When the reaction Ru(cymene)(chd·H)* + H2 → RuH(cymene)* + chd·H2 on amorphous HfO<sub>2</sub> with 6.7 OH per nm², functionalized through O-H* + Ru(cymene)(chd) → O-Ru(cymene)(chd·H)*, chd = cyclohexadiene (surface cell area 1.19 nm²) is calculated with ωB97M-V//r²SCAN+rVV10 (remark: not checked against measurements; one patch of a glass that a learned potential made), the reaction energy from the separated reactants to the adsorbed products is 1.20 eV, the E(separated products) − E(separated reactants) is 1.57 eV and the desorption energy E<sub>des</sub> of the gas-phase product is 0.37 eV.
When the reaction MoO2Cl2 → MoO2Cl* + Cl* at a full inhibitor layer of benzaldehyde (bound by benzaldehyde → benzaldehyde*; 2.2 per nm²), less one molecule per cell, on bare TiN(100) (1.78 nm² cell, gas at 10 Pa) is calculated with transition-state theory on r²SCAN+rVV10 (remark: not checked against measurements; the product can fall back, so it assumes a further step that takes 1 s; with estimated vibrations), the log10 of the site-normalised net rate (s⁻¹) at 250 °C, parallel reactions not considered is -8.5, the log10 of the site-normalised net rate (s⁻¹) at 400 °C, parallel reactions not considered is -6.4 and the log10 of the site-normalised net rate (s⁻¹) at 550 °C, parallel reactions not considered is -5.0.
When the reaction HfCl4 → HfCl4* (between the inhibitors) at a full inhibitor layer of p-toluidine (bound by toluidine → C7H8N* + ½ H2; 4.0 per nm²), less one molecule per cell, on clean (111) surface of copper (surface cell area 1.48 nm²) is calculated with optB88-vdW//r²SCAN+rVV10 (remark: not checked against measurements; the inhibitors move aside, over an unknown barrier), the reaction energy from the separated reactants to the adsorbed products is -1.72 eV.
When (cyclopentadienyl)tris(dimethylamido)hafnium adsorbed on a full inhibitor layer of butyltrihydroxysilane (bound by Si(nBu)(OH)3 → SiC4H11O3* + ½ H2; 5.1 per nm²), less one molecule per cell, on clean (0001) surface of ruthenium (1.57 nm² supercell, gas pressure 10 Pa) is calculated with transition-state theory on optB88-vdW//r²SCAN+rVV10 (remark: not checked against measurements; the reference layer relaxed to a lower form; with estimated vibrations), the common logarithm of the fraction of sites occupied by the intact molecule at equilibrium at 250 °C, disregarding reactions is -7.0.
We ran transition-state theory on ωB97M-V//r²SCAN+rVV10 on the reaction O-H* + Ru(EtCp)2 → O-Ru(EtCp)* + EtCpH (Ru(EtCp)2 = bis(ethylcyclopentadienyl)ruthenium) at a full inhibitor layer of (dimethylamino)dimethyl(3,3,3-trifluoropropyl)silane (bound by SiMe2(C2H4CF3)(NMe2) + H* → SiC5H10F3* + C2H7N; 2.1 per nm²), less one molecule per cell, on amorphous SiO2 with 4.1 OH per nm² (1.45 nm² cell, gas at 10 Pa) (remark: not checked against measurements; from a constrained structure, not a true saddle; one patch of a glass that a learned potential made; the slab has a lower form; with estimated vibrations) and found that its log10 of the site-normalised net rate (s⁻¹) at 150 °C, parallel reactions not considered is -23.4, its log10 of the site-normalised net rate (s⁻¹) at 250 °C, parallel reactions not considered is -19.3 and its log10 of the site-normalised net rate (s⁻¹) at 350 °C, parallel reactions not considered is -16.7.
We ran transition-state theory on optB88-vdW//r²SCAN+rVV10 on the reaction Hf(MeCp)2Me(OMe) → Hf(MeCp)2(OMe)* + Me* (Hf(MeCp)2Me(OMe) = methoxo(methyl)bis(methylcyclopentadienyl)hafnium) at a full inhibitor layer of aniline (bound by aniline → C6H6N* + ½ H2; 2.7 per nm²), less one molecule per cell, on bare W(110) (1.48 nm² cell, gas at 10 Pa) (remark: not checked against measurements; a lower path may exist; a product has no bond to the surface, and might desorb; an unconfirmed saddle; the product can fall back, so it assumes a further step that takes 1 s; with estimated vibrations) and found that its log10 of the site-normalised net rate (s⁻¹) at 150 °C, parallel reactions not considered is -7.4, its log10 of the site-normalised net rate (s⁻¹) at 250 °C, parallel reactions not considered is -9.2 and its log10 of the site-normalised net rate (s⁻¹) at 350 °C, parallel reactions not considered is -10.5.
When the reaction Mo(CO)2(NO)* + H2 → Mo(CO)(NO)(H2)* + CO on β-Si3N4(0001) with 6.0 OH and 6.0 NH per nm², carrying the product of O-H* + Mo(MeCp)(CO)2(NO) → O-Mo(CO)2(NO)* + MeCpH (surface cell area 1.50 nm²) is calculated with ωB97M-V//r²SCAN+rVV10 (remark: not checked against measurements; a higher saddle may lie on the way; the precursor's own reaction is doubtful; the saddle may be that of another motion; the slab has a lower form), the activation energy from the adsorbed state is 1.02 eV and the transition-state energy relative to the separated reactants is 0.69 eV.